Simulation summary

[DFT-PBEsol] PtAgCu2 (R-3m, No. 166), (11-20) facet, 5.4-Å-thick slab: calculated VBM–CBM gap = 0.00 eV
[HSEsol] Au3In4Sn2 (I-4m2), (100) surface, 9.3 Å film: calculated VBM–CBM gap = 0.00 eV
[HSEsol] Rh5Pt3 (P4/mmm, No. 123), (110) facet, 9.6-Å-thick slab: calculated VBM–CBM gap = 0.00 eV
[DFT-r2SCAN] Sc3Ga, (10-10) thin film, approx. thickness 11 Å, Fe instead of the outermost Sc: calculated VBM–CBM gap = 0.00 eV
[DFT-HSE06] RhSb (Pnma, No. 62), (001) facet, 6.3-Å-thick slab: calculated VBM–CBM gap = 0.00 eV
[DFT-HSE06] Mg2C3 (C2/m), (010) surface, 14.0 Å film: calculated VBM–CBM gap = 2.47 eV
[optB88-vdW] AuPd2InSn2 (P-3m1, No. 164), (10-10) facet, 15.9-Å-thick slab: calculated VBM–CBM gap = 0.00 eV
[DFT-PBEsol] YScN2 (I4_1/amd, No. 141), (110) facet, 6.6-Å-thick slab: calculated VBM–CBM gap = 0.99 eV